crystal	system	theory	remark	result
CH3-terminated amorphous SiO2 (4.1 Si-CH3 nm⁻²)	C atom (in a molecule with no bond to the surface; bonded to 3 H and N; one of 6 alike) of intact adsorbed HfCp(NMe2)3, coverage 0.69 per nm²	r2SCAN+rVV10	one small patch, and a learned potential made the glass	interatomic distance between bonded C and H atoms 1.10 angstrom; interatomic distance between bonded C and N atoms 1.45 angstrom; height z (z = 0 at the top heavy atom of the adsorbate-free surface) 0.5 angstrom
hydroxylated monoclinic HfO2(-111) surface (2.3 terminal OH/nm², 2.3 bridging OH/nm²)	C atom (in C4H10O3P; bonded to 3 H and C) of reacted BuPO3H2 (split into C4H10O3P (on Hf) and H (on O)), coverage 0.76 per nm²	r2SCAN+rVV10	other products may be lower	interatomic distance between bonded C and H atoms 1.09 angstrom; bond length d(C-C) 1.52 angstrom; height z (z = 0 at the top heavy atom of the adsorbate-free surface) 3.4 angstrom